Computed values

Within r2SCAN, the (110) surface of Ta4MoFe [P4/mmm] is found to have a surface energy of 2.8 J/m2. The (0001) face of Ir2Sn2Sb [P6_3/mmc] was studied in r2SCAN, where its surface energy equals 0.9 J/m2. Within r2SCAN, the (100) face of RbNbB2O6 [Pna2_1] (another cut) is found to have a surface energy of 0.4 J/m2. The (111) face of Ag2W2O7 [Fd-3m] was studied in r2SCAN, where its surface energy equals 0.9 J/m2. The (100) face of SrSmCuS3 [Pnma] was studied in r2SCAN, where its surface energy equals 0.8 J/m2. Within r2SCAN, the (0001) surface of In2Al5N4 [R3m] is found to have a surface energy of 0.4 J/m2. Within r2SCAN, the (10-1) surface of MnFeCo [P21/m] is found to have a surface energy of 2.1 J/m2. Within r²SCAN+U+rVV10, the (31-1) face of CuP2O6 [C2/c] (remark: may be polar) is found to have a surface energy of 0.8 J/m2. Within r2SCAN, the (10-1) face of SrAl2O4 [C2] is found to have a surface energy of 1.6 J/m2. Within r2SCAN, the (011) face of TaPd3 [Pmmn] is found to have a surface energy of 2.0 J/m2. Within r2SCAN, the (0001) face of CsSc2PaS4 [R-3m] is found to have a surface energy of 0.4 J/m2. The (100) face of Ac3SiS2 [Pmma] was studied in r2SCAN, where its surface energy equals 0.6 J/m2. Within r²SCAN+rVV10, the (111) face of MoZn4In8Sn3Sb16 [P-4m2] is found to have a surface energy of 0.7 J/m2. Within r²SCAN+rVV10, the (10-11) face of Er2RhSi3 [P6_3/mmc] is found to have a surface energy of 1.6 J/m2. Within r2SCAN, the (112) face of HfPt5Si [P4/mmm] is found to have a surface energy of 1.6 J/m2. The (021) face of LiAl5Sb4Te2 [C2] was studied in r²SCAN+rVV10, where its surface energy equals 0.6 J/m2.